Computed values

1. FeNiB2 (Amm2), Ga substituting for Fe, 1 in 6: DFT-PBE density of states within about 0.4 eV of the Fermi energy 0.455 states/eV per atom, spin polarization around the Fermi energy -18.28 %, total magnetic moment per cell 5.085 μB, largest single-site spin moment (m_max) 1.245 μB
2. Cr3Ga (Pm-3n, No. 223), Ge substitutional on Ga (Ge(Ga)), substituted fraction x = 1/8: TPSS density of states within about 0.4 eV of the Fermi energy 0.672 states/eV per atom
3. Zr4TiCN4 (Immm, No. 71): TPSS density of states within about 0.4 eV of the Fermi energy 0.336 states/eV per atom
4. diamond-cubic Ge (Fd-3m, No. 227): DFT-PBEsol density of states within about 0.4 eV of the Fermi energy 0.041 states/eV per atom, G_VRH 47.33 GPa, Hill-averaged Young's modulus 115.3 GPa, second-order elastic constant C11 115.0 GPa, second-order elastic constant C12 44.83 GPa, second-order elastic constant C44 57.84 GPa; vs experiment: shear modulus = 56.6 GPa (diamond, isotropic polycrystal average), Young's modulus = 129 GPa, C11 = 129 GPa (cubic, single crystal, 298 K), C12 = 48 GPa (cubic, single crystal, 298 K), C44 = 67.7 GPa (diamond structure, 298 K)